Calculated properties

| Crystal | Space group | System | Functional | Energy of substitution [eV] |
|---|---|---|---|---|
| monoclinic Sn2Pb5S5Se2 | Cm | substitutional aluminum impurity at the lead site (site 1 of 5), substitution level 1/15 | DFT-HSE06 | 0.03 |